crystal, case, method, remark, result
3-atom antimony cluster on the (111) surface of aluminum, most stable isomer lying flat on the surface, r²SCAN+rVV10, -, "shortest intracluster Sb–Sb distance 3.11 Å; distance to the nearest surface Al atom 2.69 Å; Σm_Hirshfeld over the cluster atoms (spin only) 0.0 Bohr magnetons; adhesion energy of the cluster to the support, without cluster relaxation energy (positive = attractive) 6.89 eV"
a 2-atom Sb cluster on bare GaAs(110), lowest heaped or upright form, r²SCAN+rVV10, -, "shortest intracluster Sb–Sb distance 2.50 Å; distance to the nearest surface Ga atom 2.82 Å; sum of the Bader charges of the cluster atoms 0.02 e; Σm_Hirshfeld over the cluster atoms (spin only) 0.0 Bohr magnetons; adhesion energy of the cluster to the support, without cluster relaxation energy (positive = attractive) 0.79 eV"
Sb_n (n = 4) on bare rutile-phase TiO2(110), most favorable stacked or standing-up configuration, r²SCAN+rVV10, depends on the slab's thickness, "shortest intracluster Sb–Sb distance 2.80 Å; distance to the nearest surface Ti atom 3.36 Å; sum of the Bader charges of the cluster atoms 0.18 e; Σm_Hirshfeld over the cluster atoms (spin only) 0.0 Bohr magnetons; adhesion energy of the cluster to the support, without cluster relaxation energy (positive = attractive) 0.85 eV"
Sb_6 cluster on monolayer MoSe2, most stable isomer lying flat on the surface, r²SCAN+rVV10, the flat form isn't level, "shortest intracluster Sb–Sb distance 2.66 Å; distance to the nearest surface Se atom 3.34 Å; sum of the Bader charges of the cluster atoms 0.16 e; Σm_Hirshfeld over the cluster atoms (spin only) 0.0 Bohr magnetons; adhesion energy of the cluster to the support, without cluster relaxation energy (positive = attractive) 1.13 eV"
Sb_2 cluster on monolayer MoTe2, most favorable stacked or standing-up configuration, r²SCAN+rVV10, -, "shortest intracluster Sb–Sb distance 2.49 Å; distance to the nearest surface Te atom 3.57 Å; sum of the Bader charges of the cluster atoms -0.01 e; Σm_Hirshfeld over the cluster atoms (spin only) 0.0 Bohr magnetons; adhesion energy of the cluster to the support, without cluster relaxation energy (positive = attractive) 0.31 eV"